Computed values

According to r2SCAN, Rb2Pt(CO3)2 [C2/m] has a splitting of the top two valence bands of 0.52 eV.

At the r2SCAN+rVV10 level, Hg2ZnTe3 [Cc] shows a splitting of the top two valence bands of 0.00 eV.

At the r2SCAN+rVV10 level, Ba6P3N [R-3] shows a splitting of the top two valence bands of 0.03 eV.

According to r2SCAN, ZnTeO4 [Pbcn] has a splitting of the top two valence bands of 0.00 eV.

At the r2SCAN level, Ac2BiH3 [C2/m] shows a splitting of the top two valence bands of 0.02 eV.

According to r2SCAN+rVV10, Cs6CaCl8 [R-3] has a splitting of the top two valence bands of 0.00 eV.

According to r2SCAN+rVV10, NaInGeTe4 [I-4] has a splitting of the top two valence bands of 0.03 eV.

At the r2SCAN level, LiSrC3O3N3 [C2/c] shows a splitting of the top two valence bands of 0.00 eV.

According to r2SCAN, ZnTaNbO6 [P21212] has a splitting of the top two valence bands of 0.00 eV.

At the r2SCAN level, SrSnSiO5 [C2/c] shows a splitting of the top two valence bands of 0.22 eV.

At the r2SCAN+rVV10 level, Rb3H2I [P-3m1] shows a splitting of the top two valence bands of 0.13 eV.

According to r2SCAN, K3RuH7 [Fmm2] has a splitting of the top two valence bands of 0.00 eV.

At the r2SCAN+rVV10 level, C20H20N4 [P-1] shows a splitting of the top two valence bands of 0.18 eV.

According to r2SCAN, SrZn2As2 [Pnma] has a splitting of the top two valence bands of 0.00 eV.

According to r2SCAN+rVV10, FrKTl2Cl8 [I-4] has a splitting of the top two valence bands of 0.00 eV.

At the r2SCAN+rVV10 level, LaSe2 [P4bm] shows a splitting of the top two valence bands of 0.00 eV.